Simulation summary

crystal & space group & case & method & remark & surface formation energy [J/m2] \\
\hline
(11$\bar{2}$0) BeCdSSe surface & R3m & 7.7 Å thick film & PBE & doubtful: it includes the strain energy of another functional's geometry & 0.26 \\
tungsten mononitride (WN) & P6$_{3}$mc & (10$\bar{1}$0)-oriented surface, 10.1 Å thick film & LDA & doubtful: it includes the strain energy of another functional's geometry & 1.79 \\
Ba3Al3SiGe2 & R32 & (10-10) surface, 8.7 Å film & PBE & - & 0.73 \\
(100) Sr$_{2}$ZrTiO$_{6}$ surface & I4/m & 8.4 Å thick film & PBE & doubtful: it includes the strain energy of another functional's geometry & 1.02 \\